DFT results

Crystal, Symmetry, Case, Theory, Remark, Result
Ba2CrNbSO5, I4mm, -, OFR2, not the ground state, formation energy per atom -2.54 eV per atom
RbCuSe, P-6m2, -, HSE06, -, calculated band gap 1.22 eV
rhombohedral Ag8SF6, "R-3, no. 148", "biaxial ε∥ = +1%, (10-10) plane", PET-MAD-S 1.6 (machine-learned potential), -, average volume per atom 16.1 A^3/atom
cubic FeGaGe, "F-43m, no. 216", -, HSE06, without LO-TO splitting, highest-frequency Γ mode without LO–TO splitting 224 cm-1
trigonal Ti3W3Al2C4, "P3m1, no. 156", -, PET-MAD-S 1.6 (machine-learned potential), -, formation energy per atom -0.58 eV per atom
rutile IrO2, -, uniaxially strained by -1% along [100], HSE06, -, min. optical phonon freq. at Γ (imag. as negative) 191.1 cm-1
tetragonal BaMgZnGa2, "I-4m2, no. 119", uniaxially strained by +1% along [110], r2SCAN, -, ⟨ε⊥⟩ -0.251 %
orthorhombic MoPt3, "Pmmn, no. 59", "biaxial ε∥ = +1.6%, (100) plane", MEAM (force field), -, E_strain 7.917 meV/atom; mean in-plane normal stress in the tension-positive convention 5.022 GPa
orthorhombic Pb4Se3Te, "Pmmm, no. 47", -, r2SCAN, -, formation energy per atom -0.62 eV per atom
cubic V3Mo5, "Im-3m, no. 229", -, PBEsol, -, average volume per atom 14.4 A^3/atom
orthorhombic YTiB4, "Pmmm, no. 47", -, LDA, -, calculated band gap 0.00 eV
cubic NbTa2, "Fd-3m, no. 227", cell parameters taken from ZrTa2, rMS-RPBEl, -, density of electronic states g(E) within roughly 0.2 eV on either side of the Fermi level 1.416 states/eV per atom
tetragonal AgH4MoNSe4, "I-4, no. 82", cell parameters taken from AgH4MoNS4, B1WC, -, calculated band gap 1.65 eV
trigonal SrAl2Si2O8, "P-3, no. 147", -, r2SCAN, -, min. optical phonon freq. at Γ (imag. as negative) 108.5 cm-1
tetragonal ZnCdHg2S4, "I-4, no. 82", -, TASK, -, electron effective mass 0.16 m_0
monoclinic Tl4Pt2S2TeSe, "Cm, no. 8", -, PBEsol, -, average volume per atom 25.4 A^3/atom
ScMgPd6, P4/mmm, -, PBEsol, -, min. optical phonon freq. at Γ (imag. as negative) 97.63 cm-1; basal-plane ρe-ph at room temperature 13.97 micro-ohm cm; c-axis ρe-ph at room temperature 15.80 micro-ohm cm; dimensionless electron–phonon coupling λel-ph 0.293; mean free path le of conduction electrons at room temperature 8.870 nm
tetragonal BeSnSb2, "I-42d, no. 122", -, PET-OMAD-S (machine-learned potential), -, average volume per atom 27.5 A^3/atom
trigonal CGe7, "P3m1, no. 156", -, PET-MAD-S 1.6 (machine-learned potential), -, arithmetic mean of the Voigt and Reuss shear moduli 47.72 GPa; VRH Young's modulus 118.7 GPa; elastic constant C11 140.0 GPa; elastic constant C12 48.59 GPa; elastic constant C13 34.85 GPa; elastic constant C33 179.2 GPa
tetragonal CdSc2Ag, "P4/mmm, no. 123", -, SG4, -, formation energy per atom -0.30 eV per atom
monoclinic BaSrAu4Ag2Zn4, "C2/m, no. 12", under 1.5 GPa, r2SCAN, -, min. optical phonon freq. at Γ (imag. as negative) 41.84 cm-1
WC-type MoN, P-6m2, +1.5% shear strain between [1-100] and [11-20], PBEsol, -, min. optical phonon freq. at Γ (imag. as negative) 506.9 cm-1
trigonal InGaAl2P4, "P3m1, no. 156", -, r2SCAN, without LO-TO splitting, highest-frequency Γ mode without LO–TO splitting 449 cm-1
rhombohedral CdCN2, "R-3m, no. 166", "biaxial ε∥ = +0.5%, (0001) plane", r2SCAN, -, out-of-plane strain normal to (0001) -0.303 %